We ran DFT (r2SCAN) on Lu3NiZn3Ge2 (P-62m) and found that its r2SCAN square-wire resistivity ρ (w = 8 nm, T = 300 K) is 60.5 μΩ-cm.
We ran r2SCAN+rVV10 on Ga2S (P-3m1) and found that its V/N is 18.4 Å³ per atom.